When HfCl4 adsorbed on α-cristobalite SiO2(101) with 4.9 Si-CH3 per nm² (coverage 0.61 per nm², intact) is calculated with RPBE-D3//r2SCAN+rVV10 (remark: not checked against measurements), the adsorption energy (negative if bound) is -0.36 eV.